We ran r2SCAN on ScZrN₂ (R3̄m) and found that its magnetic moment per atom is 0.00 μB/atom.
When TiPd (P4/mmm) is calculated with r2SCAN+rVV10, the magnetic moment per atom is 0.00 μB/atom.
When CsAgSc₂S₄ (R3m) is calculated with r2SCAN, the magnetic moment per atom is 0.00 μB/atom.
We ran r2SCAN on SrCo2Al9 (P6/mmm) and found that its magnetic moment per atom is 0.00 μB/atom.
We ran r2SCAN+rVV10 on CaGe₂P₂ (R3̄m) and found that its magnetic moment per atom is 0.00 μB/atom.
When LiAcTe₂ (P3m1) is calculated with r2SCAN+rVV10, the magnetic moment per atom is 0.00 μB/atom.
When Dy5Pd2Cd (I4/mcm) is calculated with r2SCAN (remark: 4f moments left out; the magnetic order is undecided), the magnetic moment per atom is 0.07 μB/atom.
When SrTaSbO₆ (P312) is calculated with r2SCAN, the magnetic moment per atom is 0.00 μB/atom.
We ran r2SCAN on LiSiBO₄ (R3) and found that its magnetic moment per atom is 0.00 μB/atom.
When MgCN2 (R-3m) is calculated with r2SCAN, the magnetic moment per atom is 0.00 μB/atom.
We ran PBEsol on benitoite-type BaSi₄O₉ and found that its magnetic moment per atom is 0.00 μB/atom.
When NaYO₂ (C2/m) is calculated with r2SCAN, the magnetic moment per atom is 0.00 μB/atom.